Simulation summary

According to detailed balance with unit sticking on r2SCAN+rVV10//rev-vdW-DF2, Al(CH3)2Cl adsorbed on the (10-11) facet of Ni2Al3 with Al as the terminating layer (remark: the same calculation in rev-vdW-DF2 missed its lab check on binding energies) has a log10 of the desorption rate constant in s⁻¹ (200 °C) of -1.0, a log10 of the desorption rate constant in s⁻¹ (300 °C) of 2.3 and a log10 of the desorption rate constant in s⁻¹ (400 °C) of 4.5.